formula  space group  system  theory  result
SnFe6LiGe3  R3m  -0.8% isotropic strain within the (0001) plane  GGA-PBEsol  DOS within ~0.4 eV of E_F 0.779 states/eV per atom; maximum site-projected spin moment 1.674 μB; strain energy 1.326 meV atom⁻¹; average in-plane stress (tensile positive) -2.450 GPa
CdMg3  Pm-3m  cell parameters taken from Mg3Tm  DFT-LDA  DOS within ~0.2 eV of E_F 0.502 states/eV per atom; mean magnitude of the group velocity on the Fermi surface 10.56 10⁵ m/s
CdGeNBi  P3m1  -  GGA-PBE  calculated density 6.980 g cm⁻³; average nearest-neighbour interatomic distance 2.208 Å; a-axis length 4.028 Å; lattice parameter c 6.907 Å; average distance from the Bi site to its 4 nearest neighbors 2.838 Å
TaMo  Cmmm  +1.6% biaxial strain in the (001) plane  optB88-vdW  DOS within ~0.2 eV of E_F 0.706 states/eV per atom; mean magnitude of the group velocity on the Fermi surface 6.732 10⁵ m/s; strain energy 7.547 meV atom⁻¹; average in-plane stress (tensile positive) 4.394 GPa
AlTi6N7  C2/m  cell parameters taken from Ga6AlN7  GGA-PBE  average nearest-neighbour interatomic distance 2.073 Å; average distance from the Ti site to its 6 nearest neighbors 2.132 Å
AlB5N5P  P3m1  -  DFT-LDA  DOS within ~0.4 eV of E_F 0.270 states/eV per atom
PdSr2O3  Immm  +2% uniaxial deformation along [001]  WC  strain energy 4.228 meV atom⁻¹; uniaxial stress (tension positive) 4.487 GPa
Ru2Co2PtAl5  P4mm  +1.2% uniaxial strain along [001]  GGA-PBE  avg. transverse strain ε_T -0.362 %
H2FeO2  -  atomically thin sheet, in-plane strain: -0.5%, biaxial  HSE  maximum site-projected spin moment 3.504 μB
Ga3AlO6  Cm  -1% uniaxial deformation along [001]  PET-MAD-S 1.6 (machine-learned potential)  V/N 10.1 Å³ per atom
CrCoO4  Pnma  -  GGA-PBEsol  average nearest-neighbour interatomic distance 1.706 Å
ZnPb2SeTe2  P3m1  pressure: 1.5 GPa  DFT-LDA  V/N 26.6 Å³ per atom